DFT (r2SCAN) predicts that Na2Cd(PO4)F [Pnma] has a volume of 12.5 Å^3/atom.
DFT (r2SCAN) gives Co5Zn2GaB2 [P4/mbm] a real part of the relative permittivity at 633 nm of -1.6 and an ε″(633 nm) of 18.
DFT (r2SCAN) predicts that LaMg2Ir2 [I4/mmm] has a Vzz(La) of 10.5 ×10²¹ V/m², an asymmetry parameter η of the La EFG tensor of 0.00, a magnitude of e²qQ/h at the La site of 52.1 MHz, a max. NQR freq. (La) of 11.2 MHz, a Vzz(Mg) of 0.24 ×10²¹ V/m² and an asymmetry parameter η of the Mg EFG tensor of 0.00.
hybrid DFT (HSE06) predicts that HfZr3O8 [I-42m] has a theoretical smallest direct gap of 5.88 eV, a theoretical band-gap energy (incl. SOC) of 5.83 eV and a theoretical lowest direct energy gap with spin–orbit effects of 5.88 eV.